Computed values

monoclinic HfO2 (space group P2_1/c, #14), interstitial iridium atom (Ir_i), charge 0, spin 1/2, about C1 symmetry, nucleus: O with 4 Hf at 2.06 to 2.38 Å, 2.54 Å from the atom with the most spin by HSE06 hybrid DFT (remark: this charge is never the stable one) → integrated p spin density inside the atomic PAW sphere 0.011 electrons
alpha-Al2O3 (space group R-3c, #167), substitutional lanthanum impurity at the aluminum site next to a substitutional germanium impurity at the aluminum site (LaAl–GeAl), charge 0, spin 1/2, about C1 symmetry, nucleus: O with 3 Al at 1.82 to 1.97 Å and 1 Ge at 1.96 Å, 1.96 Å from the atom with the most spin by HSE06 hybrid DFT (remark: this charge is never the stable one) → integrated p spin density inside the atomic PAW sphere 0.088 electrons
β-Ga2O3 (space group C2/m, #12), oxygen monovacancy next to a substitutional calcium impurity at the gallium site (VO–CaGa), charge +3, spin 1, on the Ga site with 4 O at a mean 1.84 Å and the O site with 3 Ga at a mean 1.91 Å, about C1 symmetry, nucleus: O with 3 Ga at 1.84 to 1.98 Å, 2.55 Å from the atom with the most spin by HSE06 hybrid DFT → integrated p spin density inside the atomic PAW sphere 0.107 electrons
h-BN (space group P63/mmc), C on B's site next to a vacancy of B, at the measured lattice, charge -1, spin 1/2, about Cs symmetry, nucleus: N with 2 B at 1.38 to 1.40 Å, 2.52 Å from the atom with the most spin by HSE06 hybrid DFT → integrated p spin density inside the atomic PAW sphere 0.305 electrons
ordered Hf0.5Zr0.5O2 (space group Pc, #7), substitutional iron impurity at the hafnium site (FeHf), polar orthorhombic phase, Hf and Zr in alternate (001) planes, charge +1, spin 5/2, about C1 symmetry, nucleus: O with 1 Fe at 2.16 Å, 1 Hf at 2.29 Å and 1 Zr at 2.33 Å, 2.16 Å from the atom with the most spin by HSE06 hybrid DFT (remark: a lower, rearranged state exists) → integrated p spin density inside the atomic PAW sphere 0.749 electrons